First-principles data

optB88-vdW//r2SCAN+rVV10 gives the reaction O-H* + Ru(acac)3 → O-Ru(acac)2* + Hacac (Ru(acac)3 = tris(acetylacetonato)ruthenium) at a full inhibitor layer of acetic acid (bound by AcOH + OH* → C2H3O2* + H2O; 0.7 per nm²) on model SiOCH: methylated a-SiO2, 2.8 Si-CH3 nm⁻², 1.4 OH nm⁻² (supercell area of 1.45 nm²) (remark: not checked against measurements; crowded by its periodic images; one patch of a glass that a learned potential made; the slab may have a lower form) an activation barrier (from the adsorbed state) of 2.38 eV.
r2SCAN+rVV10 predicts that the etch step (*Ge)2(*GeH)SiF + HF(g) → (*Ge)2SiF2 + *GeH2 (HF breaking the Si-Ge dimer bond; Ge in place of three of the site's Si neighbours) on Si(100)-(2×1) slab fully H-capped at the dimers, one H per dimer atom (cell area 1.18 nm²) (remark: this method missed its lab check on barriers) has an activation barrier (from the adsorbed state) of 1.32 eV, a transition-state energy (relative to the separated reactants) of 1.00 eV and a reverse barrier of 2.45 eV.